Calculated properties

Formula	Symmetry	System	Theory	Remark	Result
ordered In0.2Ga0.8As	R3m	-	r²SCAN	-	hole effective mass (harmonic mean over directions) 0.112 mₑ
NiMo	P4/mmm	with the lattice vectors of MoIr	HISS	doubtful: the cells may be in different spin or electronic states, so their differences needn't come from the stated change; without LO-TO splitting	highest Γ-point phonon frequency 237 cm-1